Computed values

YAgAuIn (space group I-4m2)
functional: r2SCAN+rVV10
remark: doubtful: it includes the strain energy of another functional's geometry
energy of mixing from YAg2In and YAu2In in the Fm-3m structure: -12.99 meV/atom